First-principles data

At the rigid-ion Morse (force field) level, GeSiO4 (space group Cmmm) shows a lowest optical phonon frequency at Γ (imaginary shown as negative) of 189.1 1/cm.
At the DFT-r2SCAN level, SnBi (space group I-4m2) (+2.4% biaxial strain in the (100) plane) shows a lowest optical phonon frequency at Γ (imaginary shown as negative) of 44.10 1/cm.
According to DFT (LDA), hexagonal-diamond germanium (space group No. 194) ((0001) biaxial strain, ε = +3.6%) has a lowest optical phonon frequency at Γ (imaginary shown as negative) of 54.72 1/cm.
According to PET-OMat-S (machine-learned potential), BaZrPt4 (space group F-43m) has a lowest optical phonon frequency at Γ (imaginary shown as negative) of -43.98 1/cm.